First-principles data

When the gas-phase oxidative addition of NH₃ to RuH₂(PF₃)₃ to form RuH₃(NH₂)(PF₃)₃ is calculated with ωB97X-D3(BJ) (remark: a species has a lower, rearranged form; a species is a high-lying triplet, not what would really form), the r_N–H (broken bond, product geometry) is 2.85 Å, the N-H Mayer BO (cleaved bond, product) is 0.00, the length of the new ruthenium–nitrogen bond in the reaction product is 2.84 Å, the Ru-N Mayer BO (bond formed, product) is 0.12, the length of the new ruthenium–hydrogen bond in the reaction product is 1.67 Å and the Ru-H Mayer BO (bond formed, product) is 0.77.